Simulation summary

Task: estimate the r2SCAN+U result for O$_5$V$_2$Y [P2$_1$/c, #14].
Answer: largest local moment 1.37 Bohr magnetons, net magnetization 0.00 T and energy advantage of parallel spin alignment over the best alternative arrangement -26 meV per magnetic atom

Task: estimate the r2SCAN+rVV10 result for As$_5$La$_3$Mo [P2$_1$/m, #11] (remark: the magnetic order is undecided).
Answer: largest local moment 0.13 Bohr magnetons, net magnetization 0.00 T, abs(P(E$_F$)) 0.00 % and energy advantage of parallel spin alignment over the best alternative arrangement 0.0 meV per magnetic atom